Computed values

- Mg2AuSn in P4/mmm, Ag incorporated on the Au sublattice (Ag_{Au}), 1 in 8: r2SCAN mean density of states in a window of roughly ±0.4 eV centred on EF 0.311 states/eV per atom
- YNbSi(001) surface in P4/nmm, 15.4 Å film: HSE06 mean density of states in a window of roughly ±0.2 eV centred on EF 0.725 states/eV per atom
- Ge in R-3m: r2SCAN (remark: doubtful: the k-mesh, or the interpolation on it, may be too coarse) mean density of states in a window of roughly ±0.4 eV centred on EF 0.536 states/eV per atom
- MgPd4Sb in C2/m, neutral Pd-on-Mg antisite defect (Pd_{Mg}), 36-atom cell: PBEsol mean density of states in a window of roughly ±0.4 eV centred on EF 0.426 states/eV per atom
- beta-Ag2CdI4 in I-42m: r2SCAN CBM effective mass 0.28 m_0
- HfRh4Ga3 in P4/mmm: PBEsol mean density of states in a window of roughly ±0.4 eV centred on EF 0.362 states/eV per atom
- ordered Ge0.375Sn0.625 in I-42m: HSE06 theoretical Eg 0.00 eV
- ordered Sn0.125Ge0.4375Si0.4375 in Pm, Al incorporated on the Sn sublattice (Al_{Sn}) (next to 3 Ge and 1 Si), 1 in 4: r2SCAN ΔE_sub -0.18 eV
- Y6AuAg5 in P2/m: PBEsol (remark: doubtful: it relaxed to a cell whose proportions differ from the given one's by over 8%; without LO-TO splitting) ω_max(Γ) 163 1/cm
- PtCu6 in R-3: PET-OMAD-S (machine-learned potential) single-crystal elastic constant C44 38.80 GPa, Poisson's ratio (Hill) 0.366, polycrystalline longitudinal elastic wave velocity vl 4.433 km/s, transverse wave speed cT in a polycrystalline solid 2.039 km/s, θD from the mean sound velocity 299.3 K
- YNi2Al2 in I4/mmm: PBEsol mean density of states in a window of roughly ±0.4 eV centred on EF 0.728 states/eV per atom
- K2NiF4-type Ba2SnO4(100) surface, 4.2 Å film: HSE06 electron affinity χ 1.49 eV
- SrCaPd2CuGe3 in P1: vdW-DF2 mean density of states in a window of roughly ±0.4 eV centred on EF 0.549 states/eV per atom
- Na2AuCoO4(010) surface in Amm2, 7.2 Å film: r2SCAN (remark: not the ground state) valence band maximum below the vacuum level 4.27 eV
- RuPt5(110) surface in P4/mmm, 5.8 Å film: HSEsol (remark: doubtful) mean density of states in a window of roughly ±0.2 eV centred on EF 0.889 states/eV per atom
- Ba6ScAl3O12 in Amm2: rigid-ion Morse (force field) (remark: doubtful: the cell and its end members may not have kept one structure) E_mix (ref. Ba3Al2O6 and Ba3Sc2O6, both I4/mmm) 3.312 meV/atom